Simulation summary

When Ba₂In₃Si (Amm2) is calculated with HSE06 hybrid DFT, the electronic DOS in a window of about ±0.4 eV centered on the Fermi energy is 0.487 states/eV per atom.

We ran DFT-LDA on Pt₅Ge (P-1) and found that its electronic DOS in a window of about ±0.4 eV centered on the Fermi energy is 0.859 states/eV per atom.

When Mn₄Rh₄BiSb₃ (P-43m) is calculated with HSE06 hybrid DFT, the electronic DOS in a window of about ±0.4 eV centered on the Fermi energy is 0.507 states/eV per atom, the spin polarization near the Fermi level is -1.94 %, the highest Γ-point phonon frequency of the simulation cell is 209.6 cm⁻¹, the maximum local spin moment is 4.362 Bohr magnetons and the excess enthalpy over a mechanical mixture of F-43m MnRhSb and F-43m MnRhBi is 1.536 meV/atom.

When AlB₂ (P6/mmm) is calculated with r2SCAN meta-GGA, the electronic DOS in a window of about ±0.4 eV centered on the Fermi energy is 0.117 states/eV per atom, the free-carrier plasma energy averaged over all directions is 9.159 eV, the ħω_p,ab is 8.426 eV, the unscreened plasma frequency along c is 10.47 eV, the orientationally averaged ρλ figure of merit is 9.227 10⁻¹⁶ Ω m² and the basal-plane ρλ is 11.20 10⁻¹⁶ Ω m².

We ran DFT-LDA on YPt₂Pd (Cmmm) and found that its electronic DOS in a window of about ±0.4 eV centered on the Fermi energy is 0.691 states/eV per atom.

We ran PBEsol+SOC on Cd₃Mn₃S₂Se₄ (P-3m1) (remark: not the ground state) and found that its electronic DOS in a window of about ±0.4 eV centered on the Fermi energy is 0.352 states/eV per atom, its maximum local spin moment is 4.111 Bohr magnetons and its largest orbital moment magnitude on any atom is 0.018 Bohr magnetons.

When Zr₃ZnIn₂ (P4/mmm) is calculated with BEEF-vdW, the electronic DOS in a window of about ±0.4 eV centered on the Fermi energy is 0.779 states/eV per atom.

We ran HSE06 hybrid DFT on CrW₃Si₈ (C222) and found that its electronic DOS in a window of about ±0.4 eV centered on the Fermi energy is 0.183 states/eV per atom and its highest Γ-point phonon frequency of the simulation cell is 469.6 cm⁻¹.